{"formula": "I4KMnRb", "sg": "P21/m, no. 11", "xc": "r²SCAN+U+rVV10", "n(I 5p) per atom summed over filled states": 5.6, "VBM-referenced center of mass of the occupied I 5p partial DOS [eV]": -1.27}
{"formula": "CaCsF6Pd", "sg": "Imma, no. 74", "xc": "r²SCAN", "n(Cs 5p) per atom summed over filled states": 6.0, "VBM-referenced center of mass of the occupied Cs 5p partial DOS [eV]": -6.30, "n(Pd 4d) per atom summed over filled states": 7.9, "VBM-referenced center of mass of the occupied Pd 4d partial DOS [eV]": -3.01, "n(F 2p) per atom summed over filled states": 5.7, "VBM-referenced center of mass of the occupied F 2p partial DOS [eV]": -3.65}
{"formula": "As2Cu3FrK2", "sg": "R-3m, no. 166", "xc": "r²SCAN+rVV10", "n(As 4p) per atom summed over filled states": 4.5, "VBM-referenced center of mass of the occupied As 4p partial DOS [eV]": -1.93}
{"formula": "Zr2WCo3", "sg": "R-3m", "xc": "r²SCAN", "n(Zr 4d) per atom summed over filled states": 3.2, "barycentre of the filled part of the Zr 4d band referenced to the Fermi energy [eV]": -2.31, "n(W 5d) per atom summed over filled states": 5.2, "barycentre of the filled part of the W 5d band referenced to the Fermi energy [eV]": -2.83, "n(Co 3d) per atom summed over filled states": 7.8, "barycentre of the filled part of the Co 3d band referenced to the Fermi energy [eV]": -2.51}